DFT results

cubic calcium niobium carbide (CaNb$_{3}$C$_{3}$) (#214) by DFT-r2SCAN => calculated band gap 0.00 eV
WSb6O12 (R-3) by DFT-HSE06 => calculated band gap 3.47 eV
Nd2Se3 (Pnma) by HSE06+D3 (remark: 4f levels left out) => calculated band gap 0.97 eV [experiment: Nd2Se3 (I-43d): band gap 1.6 eV]
monoclinic Tl(OH)F$_{2}$·H$_{2}$O (#8) by DFT-HSE06 => calculated band gap 3.89 eV